First-principles data

PBEsol gives Mo at the (11-23)[1-100] symmetric tilt grain boundary of hcp Ru (area per solute atom of 0.83 nm²) (remark: the same calculation in r2SCAN missed its lab check) an E_seg at the most favorable segregation site, relative to a substitutional site in bulk Ru (negative if bound) of -0.38 eV.